Relaxed structures from a DFT study of In on Hf's site near the interface of amorphous HfO2 on amorphous In2O3

They can include metastable forms and reference structures, such as a clean host or a free molecule. Learned potentials proposed many of the starting structures, and made any amorphous part.

A periodic cell (Hf79In105O316, charge +1), relaxed in HSE06:
500
Lattice="11 11 0 -11 11 0 0 0 26.2338" pbc="T T T"
O -0.131 9.501 0.033
O -0.13 20.492 0.035
Hf -3.285 8.115 0.249
O -1.485 7.165 0.308
Hf 7.708 8.117 0.259
O -5.211 9.456 0.294
O 5.777 9.456 0.311
Hf -5.444 16.518 0.348
O -1.489 18.169 0.305
O -0.021 4.534 0.412
Hf -5.446 5.513 0.353
O -0.015 15.54 0.414
O 3.848 6.447 0.539
O 3.854 17.459 0.527
In 1.768 5.673 0.623
In -1.174 11.236 0.634
In 9.82 11.224 0.643
O -9.954 11.846 0.571
O 1.047 11.864 0.569
In 1.778 16.675 0.603
O -3.26 11.845 0.732
O 7.73 11.838 0.75
O 2.712 3.666 0.998
O 2.713 14.674 0.995
O -8.258 9.706 1.11
O 2.722 9.733 1.103
In 0.76 2.886 1.402
In -6.764 8.309 1.379
In 4.183 8.315 1.35
In -5.26 11.345 1.4
In 5.729 11.347 1.416
In 0.762 13.896 1.416
O -4.498 7.13 1.635
O 6.516 7.112 1.629
O -7.204 12.285 1.609
O 3.789 12.293 1.621
O -2.355 9.331 1.7
O 8.641 9.33 1.719
O -1.099 1.956 1.91
In -0.275 8.338 1.914
O -1.094 12.96 1.916
In -0.278 19.332 1.921
In -3.046 13.859 2.034
In 7.947 13.855 2.043
O 1.51 7.261 2.079
O -5.412 15.613 2.117
O 5.577 15.619 2.126
O 1.493 18.236 2.075
In -8.881 11.17 2.453
In 2.11 11.177 2.461
O -4.866 13.024 2.624
O 6.125 13.029 2.641
In -6.785 14.085 2.694
In 4.214 14.083 2.711
O 1.022 4.78 2.881
O 1.021 15.757 2.901
O -2.697 4.721 2.973
O -2.69 15.717 2.988
O 0.225 10.175 3.085
O 0.221 21.172 3.082
O 1.365 1.969 3.28
O 4.193 7.62 3.339
O -5.342 10.218 3.251
O 5.661 10.246 3.297
O 1.36 12.967 3.296
In -4.407 5.905 3.438
O -6.807 7.594 3.357
In -3.515 9.213 3.368
In 7.484 9.236 3.39
In -4.399 16.913 3.426
In -0.833 5.335 3.608
In -0.824 16.333 3.617
O -0.937 7.439 3.746
In 2.367 6.482 3.787
In 2.361 17.472 3.785
O -0.929 18.437 3.759
In -0.7 1.465 3.932
In -0.704 12.464 3.944
O -2.731 13.039 4.109
O 8.263 13.027 4.121
O 3.506 4.54 4.16
O 3.506 15.52 4.175
O -3.792 7.563 4.468
O 7.215 7.571 4.467
O -8.31 10.589 4.492
O 2.69 10.599 4.526
In 1.594 3.638 4.631
In -4.635 11.98 4.561
In 6.362 11.996 4.595
O -6.616 13.046 4.636
O 4.389 13.031 4.676
In 1.599 14.622 4.659
O -0.543 3.439 4.763
In -6.772 9.08 4.838
In 4.221 9.089 4.832
O -0.541 14.442 4.803
O -3.077 10.466 4.944
In 0.808 9.608 5.04
O 7.877 10.449 5.023
In 0.816 20.62 5.044
O 2.244 8.068 5.291
O 2.241 19.067 5.29
O -4.557 5.002 5.415
O -4.569 16.029 5.401
In -2.681 14.586 5.542
In -2.667 3.575 5.565
O 1.299 5.605 5.562
In -2.013 7.517 5.636
O 1.301 16.602 5.563
In -2.011 18.524 5.638
O -0.29 0.483 5.687
O -1.75 5.489 5.666
O -0.272 11.484 5.7
O -1.767 16.496 5.667
In 4.815 14.741 5.827
In -6.195 14.757 5.8
O -5.883 10.717 6.131
In -7.755 11.903 6.1
O 5.114 10.722 6.212
In 3.231 11.903 6.153
O -4.296 13.413 6.214
O 6.73 13.377 6.27
O 1.869 2.572 6.388
O 1.85 13.555 6.425
O -0.62 8.905 6.455
O -0.62 19.91 6.466
O -6.346 7.94 6.601
O 4.656 7.946 6.585
In -1.981 10.552 6.664
In 9.015 10.559 6.697
In -0.211 4.972 7.008
In 2.63 6.747 6.981
In -0.226 15.95 6.986
In 2.644 17.73 6.967
In -4.965 6.359 7.139
In 6.036 6.368 7.109
O 4.199 5.243 7.22
O -3.388 7.884 7.163
O 7.61 7.896 7.17
O 4.19 16.23 7.21
O -1.322 3.132 7.428
O -6.763 13.381 7.446
In 0.389 1.623 7.487
O -9.068 10.91 7.543
In 0.349 12.601 7.529
O 4.239 13.363 7.491
O -1.351 14.136 7.455
O 1.933 10.934 7.632
In -5.242 9.347 7.836
In 5.751 9.375 7.804
In -4.979 12.382 7.847
In 6.042 12.406 7.946
O 1.591 5.037 8.134
O -3.568 10.784 8.054
O 1.554 15.991 8.13
O 7.48 10.781 8.234
O -0.906 6.46 8.304
O 10.237 11.12 8.347
O -0.923 17.446 8.297
O -0.847 11.11 8.389
In 2.986 3.626 8.53
O 1.7 18.655 8.539
In 0.426 20.248 8.531
O -3.703 5.176 8.595
O 1.7 7.704 8.556
In 0.398 9.289 8.581
In 2.974 14.617 8.555
O -3.741 16.184 8.621
O -6.254 10.956 8.942
O 5.936 7.723 9.049
In -2.713 7.189 9.065
O -5.049 7.67 9.071
O 4.776 10.972 9.075
In -2.718 18.186 9.067
O 1.557 2.162 9.333
In -2.269 3.555 9.337
O 1.486 13.19 9.357
In -2.297 14.513 9.357
In -8.3 11.33 9.525
In 2.662 11.386 9.615
O -4.364 13.386 9.58
O 6.687 13.428 9.62
In 0.711 6.078 9.712
O -1.411 8.871 9.68
In 0.694 17.048 9.688
O -1.403 19.899 9.661
O -0.508 4.366 9.972
In -2.348 10.799 9.985
In 8.911 10.941 9.968
O 4.065 15.256 10.143
O -0.585 15.394 10.063
O 4.037 4.175 10.191
In -4.98 15.452 10.168
In 6.06 15.478 10.172
O -9.595 9.954 10.345
O 1.381 9.988 10.411
O -1.572 1.875 10.615
O -1.689 12.818 10.632
O -4.286 9.974 10.786
In -5.352 11.762 10.802
In 5.49 11.764 10.94
In 5.475 7.88 11.042
In 0.425 2.915 11.093
O -3.076 7.325 11.148
In -5.329 8.004 11.123
In 0.342 13.883 11.097
O -3.115 18.339 11.143
O -7.434 7.434 11.245
O -3.142 4.305 11.303
O 3.462 7.35 11.317
O -7.324 12.006 11.263
O 3.549 12.267 11.315
O -3.219 15.256 11.331
O 0.434 7.169 11.435
O 0.438 18.139 11.41
O 1.636 4.765 11.532
O 1.677 15.724 11.549
O 5.942 9.786 11.559
O -5.26 5.914 11.697
O 5.686 5.904 11.714
In -1.326 8.273 11.805
In -1.326 19.274 11.77
In 1.977 19.6 11.81
In 1.937 8.62 11.86
In 3.669 16.421 11.937
In 3.603 5.34 12.007
O 8.924 10.272 11.986
O -1.966 10.286 12.058
O 6.86 12.209 12.326
In -2.742 13.579 12.445
In 8.338 13.645 12.423
O -4.265 12.152 12.473
O 1.095 1.707 12.746
In -3.342 5.911 12.708
O 0.929 12.593 12.727
In -3.37 16.897 12.703
O -0.762 3.685 12.864
In -7.844 13.066 12.943
O -0.784 14.688 12.898
In 0.201 16.51 12.9
In 0.212 5.529 12.972
In 3.002 13.295 13.082
O -6.582 14.631 13.103
O 4.468 14.71 13.1
O -5.186 8.677 13.153
In -3.805 10.237 13.222
In 7.123 10.338 13.224
O 0.205 20.038 13.209
O 0.168 9.057 13.295
In -0.504 11.007 13.31
O -1.51 6.794 13.385
O 3.098 9.272 13.42
O -1.536 17.805 13.371
O -7.915 9.053 13.518
In 10.236 10.809 13.596
O 6.13 8.607 14.032
O -1.746 12.553 14.011
O 9.282 12.578 14.004
O 3.964 17.08 14.136
O 3.886 5.98 14.156
O -3.855 14.41 14.187
O 7.207 14.398 14.185
O 1.624 14.872 14.217
O 1.487 4.078 14.28
Hf 0.164 2.648 14.543
O -4.336 16.938 14.533
O -4.262 5.961 14.553
O 8.9 9.434 14.613
O -7.32 11.939 14.58
O 3.682 12.059 14.608
Hf 0.098 13.651 14.609
O 0.786 6.527 14.737
In 4.166 8.05 14.708
Hf -6.508 8.066 14.668
O -2.295 9.272 14.681
In -8.795 10.41 14.749
O 0.751 17.374 14.731
Hf -5.654 15.272 14.803
Hf 5.429 15.28 14.797
In 2.278 10.495 14.858
O 0.522 0.553 15.119
Hf -0.547 8.064 15.126
O 6.921 11.349 15.121
O 0.503 11.561 15.125
Hf -0.588 18.931 15.135
O -4.122 11.326 15.15
O 6.507 8.525 15.431
Hf 2.439 16.468 15.501
Hf 2.362 5.479 15.556
Hf -3.093 13.171 15.618
Hf 7.972 13.182 15.641
O -1.303 3.575 15.673
O 1.241 8.876 15.716
O -1.354 14.582 15.678
O 1.098 19.873 15.716
O -4.89 8.366 15.82
O 3.614 14.847 15.922
O 3.554 3.835 15.951
O -7.226 9.735 16.081
O 3.866 9.788 16.147
Hf -6.101 11.597 16.208
Hf 4.933 11.633 16.219
O -1.874 17.396 16.199
O -1.77 6.513 16.256
O -5.139 13.556 16.282
O 5.922 13.6 16.27
O 3.288 18.18 16.277
Hf -3.851 6.819 16.423
O 3.303 7.15 16.419
Hf -3.874 17.735 16.388
Hf 8.069 9.996 16.485
Hf -2.922 10.059 16.48
O 0.943 2.463 16.573
O 9.193 11.729 16.592
O -1.866 11.808 16.59
O 0.89 13.451 16.608
O -5.283 5.338 16.684
O -5.323 16.303 16.69
O -0.957 9.346 16.892
O -1.189 19.909 16.935
Hf -1.598 4.727 17.279
Hf -1.648 15.675 17.312
Hf 2.298 19.574 17.319
Hf 0.108 0.856 17.422
O 1.705 5.044 17.41
Hf 2.244 8.54 17.428
Hf 0.083 11.776 17.403
O 1.775 16.037 17.364
O -2.949 3.216 17.485
O -4.774 10.684 17.471
O 6.322 10.831 17.486
O -3.002 14.185 17.496
O 7.266 8.367 17.563
O -7.404 12.103 17.629
O 3.647 12.174 17.631
Hf 2.587 14.105 17.646
Hf 2.566 3.129 17.672
O -3.186 8.364 17.74
O 1.498 10.423 17.912
O -9.701 10.339 18
Hf -4.785 14.955 18.015
Hf 6.251 14.979 17.997
O 0.767 18.441 18.103
O -3.353 5.607 18.236
O 0.643 7.489 18.152
O -3.383 16.595 18.233
O -6.603 14.373 18.584
O 4.412 14.436 18.561
O -0.407 4.439 18.802
Hf -1.103 8.611 18.816
O 8.539 10.178 18.816
O -2.525 10.362 18.82
O -0.38 15.449 18.774
O -0.944 1.549 19.044
O 1.486 1.681 18.96
O -0.92 12.551 19.041
O 1.494 12.678 18.955
Hf -0.836 19.6 18.957
O -7.818 9.053 19.147
Hf -4.435 9.662 19.123
Hf 6.549 9.67 19.101
O 3.157 9.044 19.24
Hf 1.252 16.804 19.326
Hf 1.191 5.818 19.39
O -5.16 7.832 19.382
Hf -8.096 11.142 19.408
Hf 2.912 11.153 19.396
O 5.802 7.88 19.532
O 3.121 6.277 19.593
O 2.144 14.883 19.628
O 3.168 17.267 19.608
O 2.127 3.889 19.66
O -2.009 18.283 19.836
O -1.964 7.191 19.913
O -6.043 10.696 19.94
O 4.966 10.749 19.889
Hf 0.243 13.927 20.128
O -4.879 15.457 20.082
O 6.142 15.455 20.085
Hf 0.221 2.924 20.155
Hf -3.859 6.382 20.225
Hf -3.883 17.408 20.228
O -0.513 9.878 20.257
Hf 8.947 11.529 20.434
Hf -2.05 11.576 20.436
O -0.468 20.971 20.376
Hf -6.972 7.694 20.51
Hf -6.912 14.646 20.549
Hf 4.106 14.656 20.528
Hf 3.995 7.655 20.565
O -3.786 12.785 20.621
O 7.218 12.772 20.61
O 0.424 18.496 20.566
O 0.488 7.403 20.674
O -7.341 12.676 20.806
O 3.657 12.692 20.805
O 7.193 10.225 21.046
O -3.804 10.225 21.062
O 0.272 4.887 21.195
O -9.04 10.72 21.246
O 1.917 10.738 21.228
O 0.295 15.929 21.154
O -2.571 5.112 21.298
O -1.397 13.457 21.34
O -2.567 16.137 21.267
O -1.404 2.425 21.354
O 5.448 6.585 21.542
O -5.531 6.665 21.507
Hf 5.632 11.758 21.529
Hf -5.356 11.751 21.555
Hf 0.832 9.081 21.754
Hf -3.558 14.49 21.841
Hf 7.442 14.468 21.84
Hf -1.109 17.537 21.842
Hf 0.861 20.095 21.802
Hf -1.108 6.514 21.86
O 1.098 2.451 22.005
O 3.193 4.695 21.997
O -3.2 7.559 22.025
O 1.101 13.469 21.99
O 3.205 15.692 21.979
O -3.205 18.55 22.018
O 2.763 19.063 22.042
O 2.759 8.061 22.093
O -5.624 13.839 22.147
O 5.382 13.83 22.14
O -1.664 11.096 22.381
O 9.28 11.106 22.404
O -0.997 8.496 22.661
O 4.264 10.917 22.736
O -1.003 19.504 22.666
O -6.731 10.928 22.756
Hf -8.504 12.068 22.83
Hf 2.496 12.071 22.812
Hf -2.953 9.535 22.898
Hf 8.021 9.539 22.904
Hf 1.32 4.431 23.027
Hf 1.324 15.447 22.987
O 0.686 17.481 23.124
O -4.558 4.779 23.185
O 0.659 6.437 23.204
O -4.537 15.768 23.215
Hf -0.765 1.749 23.289
Hf -0.755 12.765 23.279
Hf -4.547 6.8 23.388
Hf 6.445 6.794 23.391
O -4.209 11.301 23.522
O 6.775 11.29 23.538
O -2.778 13.749 23.502
O 8.21 13.749 23.52
O -4.852 8.832 23.636
O 6.129 8.824 23.629
Hf -6.569 15.394 23.64
Hf 4.428 15.392 23.63
O -10.169 11.557 23.813
O 0.84 11.583 23.825
O -7.986 13.81 23.834
O 3.018 13.809 23.825
O -1.754 6.236 23.934
O 1.124 9.01 23.859
O -1.717 17.236 23.918
O 1.135 20.011 23.869
O -0.236 3.611 24.008
O 4.542 6.427 24.009
O -0.228 14.637 23.984
O 4.537 17.434 23.97
Hf 2.598 18.293 24.025
Hf 2.59 7.291 24.051
O 2.499 5.204 24.505
O 2.49 16.213 24.478
Hf -5.977 10.289 24.557
Hf 5.013 10.298 24.552
Hf -0.544 7.843 24.716
Hf -0.551 18.856 24.717
O -2.437 8.977 24.813
O 8.551 8.977 24.815
O -7.508 8.919 24.929
O -7.85 11.446 24.885
O 3.158 11.448 24.872
O 3.486 8.92 24.951
O -1.619 12.103 25.017
O 9.373 12.091 25.031
Hf -3.546 12.742 25.1
Hf 7.447 12.734 25.112
In -1.583 4.675 25.312
In -1.57 15.681 25.31
O -4.132 6.555 25.417
O -4.119 17.557 25.414
Hf 1.746 10.151 25.533
O -6.006 14.888 25.529
O 4.986 14.896 25.524
O 1.235 7.295 25.625
Hf -9.238 10.136 25.554
O -5.496 12.112 25.594
O 5.496 12.113 25.608
O 1.231 18.28 25.597
In -7.421 13.249 25.893
In 3.57 13.251 25.891
O -3.124 3.542 26.189
O -3.111 14.548 26.179

A periodic cell (Hf79In105O316, net moment 1 μB), relaxed in HSE06:
500
Lattice="11 11 0 -11 11 0 0 0 26.2338" pbc="T T T"
O -0.125 9.499 0.037
O -0.125 20.495 0.038
Hf -3.287 8.128 0.246
Hf -5.469 5.535 0.345
Hf 5.519 5.544 0.333
O -1.489 7.172 0.308
Hf 7.705 8.129 0.253
O -5.204 9.474 0.286
O 5.793 9.474 0.287
O -1.492 18.171 0.303
O -0.018 4.537 0.411
O -0.015 15.538 0.406
O 3.823 6.488 0.542
O 3.836 17.484 0.533
In 1.759 5.688 0.645
In -1.17 11.236 0.634
In 9.827 11.232 0.641
O -9.951 11.848 0.577
O 1.049 11.856 0.573
In 1.766 16.685 0.628
O -3.261 11.846 0.734
O 7.736 11.841 0.742
O 2.708 3.678 1.001
O 2.709 14.681 0.994
O -8.245 9.708 1.121
O 2.747 9.718 1.114
In 0.758 2.895 1.422
In -6.738 8.321 1.407
In 4.244 8.327 1.408
In -5.267 11.363 1.396
In 5.728 11.363 1.399
In 0.759 13.895 1.416
O -4.531 7.166 1.635
O 6.457 7.167 1.63
O -7.215 12.294 1.609
O 3.782 12.298 1.61
O -2.359 9.332 1.703
O 8.64 9.326 1.712
O -1.1 1.959 1.914
In -0.291 8.339 1.925
O -1.099 12.961 1.913
In -0.292 19.337 1.932
In -3.052 13.867 2.03
In 7.948 13.871 2.041
O 1.483 7.254 2.107
O -5.444 15.643 2.103
O 5.561 15.64 2.116
O 1.481 18.245 2.092
In -8.887 11.169 2.465
In 2.11 11.169 2.462
O -4.88 13.046 2.619
O 6.118 13.046 2.622
In -6.8 14.097 2.696
In 4.201 14.093 2.698
O 1.009 4.764 2.892
O -2.707 15.746 2.936
O 1.006 15.757 2.891
O -2.705 4.748 2.95
O 0.212 10.173 3.084
O 0.214 21.17 3.087
O -5.356 10.228 3.236
O 5.639 10.238 3.249
O 1.355 1.964 3.295
O 1.352 12.963 3.291
In -4.42 5.918 3.434
O -6.815 7.602 3.382
O 4.183 7.611 3.387
In -3.53 9.226 3.366
In 7.463 9.233 3.374
In -4.422 16.917 3.424
In -0.841 5.33 3.622
In -0.845 16.325 3.609
In 2.349 6.478 3.812
O -0.949 7.434 3.757
In 2.346 17.478 3.801
O -0.942 18.428 3.759
In -0.72 1.462 3.942
In -0.72 12.462 3.941
O -2.75 13.055 4.104
O 8.247 13.052 4.109
O 3.486 4.536 4.17
O 3.488 15.531 4.165
O -3.803 7.574 4.465
O 7.202 7.571 4.457
O -8.332 10.586 4.508
O 2.662 10.588 4.519
In -4.658 11.987 4.558
In 6.339 11.995 4.566
O -6.639 13.045 4.638
O 4.36 13.038 4.647
In 1.583 14.62 4.65
In 1.578 3.626 4.657
O -0.559 3.438 4.768
O -0.556 14.437 4.784
In -6.793 9.081 4.867
In 4.198 9.084 4.877
O -3.098 10.48 4.941
In 0.787 9.604 5.047
O 7.882 10.48 4.959
In 0.792 20.616 5.06
O 2.223 8.064 5.317
O 2.225 19.067 5.307
O -4.577 5.018 5.406
O -4.579 16.021 5.396
In -2.685 3.575 5.575
O 1.279 5.595 5.575
In -2.031 7.508 5.638
In -2.695 14.577 5.565
O 1.288 16.596 5.565
In -2.03 18.506 5.638
O -0.311 0.476 5.696
O -1.764 5.481 5.68
O -0.301 11.476 5.694
O -1.775 16.478 5.659
In -6.204 14.753 5.805
In 4.793 14.751 5.806
O -5.909 10.715 6.134
In -7.789 11.902 6.114
In 3.201 11.901 6.136
O 5.071 10.714 6.171
O -4.315 13.401 6.22
O 6.686 13.398 6.229
O 1.818 2.55 6.421
O 1.815 13.547 6.413
O -0.645 8.896 6.458
O -0.653 19.902 6.459
O -6.361 7.941 6.627
O 4.627 7.947 6.64
In -2.003 10.543 6.665
In 8.98 10.548 6.677
In -0.231 4.946 7.028
In 2.616 6.736 7.006
In -0.233 15.936 6.987
In 2.618 17.737 6.989
In -4.98 6.348 7.147
In 6.018 6.359 7.136
O 4.186 5.232 7.217
O 7.597 7.849 7.166
O -3.399 7.861 7.173
O 4.173 16.233 7.21
O -1.359 3.111 7.427
O -6.786 13.365 7.444
O -1.36 14.117 7.445
In 0.337 1.573 7.533
In 0.335 12.579 7.532
O 4.207 13.379 7.45
O -9.111 10.898 7.565
O 1.888 10.918 7.614
In -5.003 12.361 7.848
In -5.251 9.329 7.862
In 5.697 9.36 7.889
In 5.988 12.377 7.868
O 1.579 5.019 8.14
O -3.588 10.763 8.05
O 7.389 10.766 8.075
O 1.553 16.001 8.134
O -0.913 6.429 8.334
O -0.938 17.423 8.291
O -0.868 11.095 8.391
O 10.123 11.097 8.391
In 2.956 3.594 8.54
O 1.652 18.674 8.543
O -3.711 5.14 8.591
O 1.677 7.685 8.574
In 0.385 9.275 8.592
In 2.965 14.617 8.552
O -3.736 16.135 8.602
In 0.361 20.27 8.577
O -6.272 10.932 8.946
O 4.685 10.982 8.998
In -2.718 7.161 9.075
O -5.05 7.638 9.087
O 5.95 7.678 9.094
In -2.732 18.16 9.067
O 1.534 2.129 9.358
In -2.286 3.48 9.352
O 1.497 13.176 9.358
In -2.297 14.489 9.358
In -8.312 11.3 9.543
In 2.651 11.363 9.61
O -4.375 13.349 9.582
O 6.606 13.387 9.586
In 0.705 6.041 9.735
O -1.42 8.851 9.688
In 0.67 17.055 9.688
O -1.441 19.86 9.689
O -0.514 4.303 9.956
In -2.354 10.778 9.994
In 8.62 10.798 10.016
O -0.569 15.366 10.033
O 4.033 4.148 10.176
O 4.059 15.222 10.154
In -4.98 15.436 10.157
In 6.05 15.479 10.164
O -9.597 9.931 10.374
O 1.366 9.978 10.427
O -1.696 1.79 10.616
O -1.677 12.79 10.631
O -4.283 9.952 10.77
O 6.641 10.033 10.823
In -5.35 11.739 10.808
In 5.569 11.851 10.842
In 0.398 2.876 11.108
In -5.315 7.98 11.143
In 5.663 7.98 11.143
In 0.359 13.885 11.099
O -3.063 18.284 11.148
O -3.065 7.289 11.16
O -3.167 4.242 11.3
O 3.574 7.415 11.275
O -7.321 11.974 11.272
O 3.602 12.181 11.317
O -3.197 15.215 11.309
O 3.574 18.417 11.261
O 0.462 7.168 11.443
O 0.444 18.127 11.425
O 1.652 4.775 11.516
O 1.677 15.716 11.552
O -5.255 5.89 11.708
O 5.722 5.87 11.675
In -1.31 8.251 11.815
In 1.996 8.595 11.846
In -1.314 19.265 11.805
In 1.98 19.579 11.832
In 3.667 16.402 11.945
In 3.644 5.389 11.956
O -1.959 10.264 12.071
O 8.995 10.262 12.084
In -2.729 13.552 12.439
In 8.308 13.573 12.429
O -4.252 12.124 12.476
O 6.718 12.226 12.474
In -3.319 5.856 12.712
O 0.967 12.59 12.72
In -3.356 16.86 12.684
O 1.112 1.714 12.757
O -0.767 3.669 12.85
In -7.83 13.069 12.933
O -0.769 14.667 12.891
In 0.213 16.495 12.923
In 0.237 5.514 12.98
O 5.909 8.63 13.143
In 3.055 13.232 13.053
O -6.563 14.621 13.068
O 4.462 14.699 13.109
O -5.178 8.676 13.16
In -3.785 10.22 13.246
In 7.106 10.293 13.156
O 0.164 9.044 13.312
In -0.468 11.003 13.287
O 0.225 20.004 13.267
O -1.496 6.757 13.38
O -1.523 17.771 13.388
O -7.903 9.039 13.531
O 3.095 9.223 13.455
In 10.234 10.776 13.675
O -1.726 12.535 14.007
O 9.294 12.575 14.025
O 3.938 5.965 14.115
O 3.976 17.066 14.147
O -3.834 14.413 14.176
O 7.231 14.425 14.196
O 1.617 14.891 14.233
O 1.486 4.101 14.283
Hf 0.174 2.659 14.539
O -4.261 5.975 14.548
O -4.332 16.947 14.505
In 4.45 8.071 14.594
O -7.307 11.935 14.576
O 3.691 12.044 14.617
Hf 0.122 13.639 14.609
O 0.803 6.537 14.74
Hf -6.497 8.051 14.674
O -2.303 9.236 14.712
O 8.895 9.375 14.661
O 0.771 17.378 14.747
In -8.781 10.404 14.751
Hf -5.657 15.27 14.764
Hf 5.436 15.281 14.799
In 2.297 10.458 14.854
O 0.545 0.562 15.139
Hf -0.527 8.065 15.136
O 6.94 11.321 15.127
O 0.528 11.552 15.117
O -4.104 11.321 15.155
Hf -0.575 18.915 15.156
Hf 2.417 5.538 15.522
Hf 2.447 16.46 15.51
O 6.423 8.483 15.594
Hf -3.078 13.168 15.61
Hf 7.976 13.177 15.637
O -1.296 3.578 15.672
O 1.229 8.884 15.746
O -1.334 14.576 15.675
O 1.099 19.89 15.749
O -4.897 8.363 15.836
O 3.569 3.845 15.921
O 3.623 14.84 15.932
O -7.219 9.735 16.091
O 3.866 9.827 16.193
Hf -6.087 11.597 16.205
Hf 4.941 11.629 16.224
O -1.86 17.385 16.199
O -1.754 6.513 16.262
O 3.38 7.205 16.319
O -5.125 13.545 16.276
O 5.933 13.606 16.266
Hf -3.871 17.707 16.347
O 3.295 18.178 16.285
Hf -3.836 6.825 16.418
Hf 8.076 10.006 16.491
Hf -2.904 10.061 16.497
O 0.952 2.484 16.573
O 9.212 11.722 16.598
O -1.851 11.814 16.59
O 0.904 13.438 16.613
O -5.268 5.341 16.683
O -5.308 16.287 16.666
O -0.939 9.372 16.919
O -1.193 19.892 16.97
Hf -1.59 4.727 17.274
Hf -1.634 15.67 17.308
Hf 2.318 19.579 17.325
Hf 0.132 0.867 17.425
O 1.776 5.085 17.396
Hf 2.336 8.556 17.381
Hf 0.099 11.755 17.4
O 1.783 16.034 17.375
O -2.939 3.211 17.488
O 7.233 8.373 17.549
O -4.762 10.686 17.476
O 6.338 10.853 17.506
O -2.99 14.184 17.489
Hf 2.582 3.158 17.643
O -7.395 12.106 17.621
Hf 2.598 14.098 17.65
O -3.176 8.364 17.741
O 3.67 12.193 17.651
O 1.525 10.418 17.926
O -9.695 10.342 18.024
Hf -4.773 14.951 18.001
Hf 6.263 14.982 17.995
O 0.699 7.507 18.145
O 0.787 18.442 18.116
O -3.343 5.609 18.237
O -3.38 16.599 18.226
O -6.591 14.376 18.572
O 4.421 14.46 18.565
O -0.371 4.452 18.777
Hf -1.044 8.608 18.829
O 8.532 10.164 18.829
O -2.514 10.361 18.829
O -0.373 15.449 18.779
O -0.93 1.555 19.043
O 1.502 1.696 18.953
O -0.906 12.546 19.039
O 1.504 12.675 18.964
Hf -0.807 19.607 18.971
Hf -4.42 9.662 19.124
Hf 6.537 9.702 19.127
O 3.203 9.043 19.236
O -7.804 9.057 19.157
Hf 1.263 16.803 19.329
Hf 1.222 5.838 19.366
O -5.153 7.834 19.391
Hf -8.083 11.154 19.403
Hf 2.921 11.156 19.395
O 2.142 3.901 19.646
O 3.157 6.272 19.604
O 5.83 7.898 19.552
O 2.151 14.882 19.634
O 3.179 17.266 19.622
O -1.998 18.286 19.823
O -1.949 7.197 19.911
O -6.031 10.705 19.936
O 4.973 10.775 19.906
Hf 0.239 2.939 20.145
Hf 0.251 13.926 20.125
O -4.868 15.459 20.073
O 6.158 15.46 20.09
Hf -3.847 6.389 20.221
Hf -3.868 17.406 20.221
O -0.494 9.891 20.268
Hf 8.96 11.539 20.434
Hf -2.041 11.579 20.433
O -0.461 20.987 20.391
Hf -6.964 7.697 20.52
Hf -6.903 14.657 20.536
Hf 4.112 14.667 20.529
Hf 4.014 7.66 20.576
O -3.778 12.788 20.617
O 7.228 12.782 20.613
O 0.434 18.51 20.58
O 0.495 7.424 20.659
O -7.33 12.687 20.801
O 3.661 12.707 20.817
O -3.801 10.229 21.066
O 7.196 10.242 21.057
O 0.286 4.902 21.182
O -9.026 10.726 21.245
O 1.934 10.736 21.233
O 0.305 15.939 21.155
O -1.389 2.436 21.347
O -2.558 5.122 21.298
O -1.391 13.465 21.337
O -2.558 16.144 21.27
O -5.521 6.666 21.516
Hf -5.35 11.758 21.549
Hf 5.64 11.779 21.549
O 5.467 6.581 21.55
Hf 0.847 9.087 21.764
Hf -3.547 14.491 21.836
Hf 7.453 14.479 21.837
Hf -1.101 17.548 21.846
Hf 0.873 20.109 21.815
Hf -1.094 6.524 21.853
O 1.112 2.465 21.996
O 3.205 4.698 21.993
O -3.19 7.568 22.023
O 1.104 13.474 21.993
O 3.211 15.7 21.983
O -3.19 18.56 22.013
O 2.77 8.057 22.099
O -5.614 13.848 22.142
O 5.392 13.842 22.147
O 2.771 19.063 22.056
O -1.662 11.103 22.381
O 9.282 11.12 22.405
O -0.988 8.505 22.664
O 4.27 10.925 22.74
O -0.994 19.516 22.675
O -6.724 10.938 22.755
Hf -8.496 12.076 22.827
Hf 2.5 12.074 22.815
Hf -2.949 9.543 22.897
Hf 8.028 9.547 22.903
Hf 1.329 4.443 23.016
Hf 1.326 15.454 22.988
O 0.678 17.484 23.139
O -4.545 4.784 23.192
O 0.666 6.448 23.196
O -4.52 15.766 23.221
Hf -0.757 1.76 23.284
Hf -0.75 12.77 23.278
Hf -4.531 6.802 23.39
Hf 6.473 6.79 23.395
O -4.204 11.301 23.525
O 6.781 11.295 23.538
O -2.773 13.742 23.496
O 8.22 13.753 23.514
O -4.847 8.833 23.639
O 6.139 8.822 23.627
Hf -6.556 15.395 23.631
Hf 4.436 15.398 23.63
O -10.165 11.561 23.797
O 0.842 11.585 23.819
O -7.974 13.813 23.832
O 3.025 13.813 23.826
O -1.751 6.246 23.932
O 1.133 9.011 23.867
O -1.732 17.248 23.916
O 1.144 20.013 23.881
O -0.228 3.624 23.998
O 4.568 6.424 24.03
O -0.231 14.646 23.979
O 4.553 17.436 23.99
Hf 2.606 18.296 24.039
Hf 2.603 7.292 24.062
O 2.509 5.209 24.492
O 2.497 16.217 24.474
Hf -5.971 10.295 24.557
Hf 5.02 10.298 24.554
Hf -0.54 7.852 24.718
Hf -0.547 18.862 24.723
O -2.433 8.987 24.815
O 8.553 8.987 24.818
O -7.501 8.925 24.932
O 3.496 8.926 24.94
O -7.85 11.45 24.887
O 3.158 11.447 24.877
O -1.612 12.103 25.018
O 9.385 12.1 25.027
Hf -3.54 12.742 25.099
Hf 7.457 12.74 25.11
In -1.577 4.683 25.31
In -1.574 15.691 25.309
O -4.125 6.559 25.425
O -4.109 17.553 25.428
Hf 1.764 10.139 25.549
O -6.015 14.9 25.531
O 4.983 14.907 25.528
O 1.236 7.295 25.627
Hf -9.226 10.135 25.569
O -5.497 12.126 25.589
O 5.499 12.129 25.596
O 1.233 18.281 25.605
In -7.426 13.258 25.893
In 3.569 13.256 25.888
O -3.112 3.542 26.182
O -3.102 14.54 26.169
